r2SCAN+rVV10 on rescaled r2SCAN geometries gives interstitial B in RuAl (Pm-3m) (under 1 bar each of B2H6 and H2, if no compound forms) (remark: not checked against measurements; beyond the dilute limit, so only a formal value) a log10 of the solubility in B atoms per host atom (400 °C) of -0.4 and a log10 of the solubility in B atoms per host atom (800 °C) of 1.8.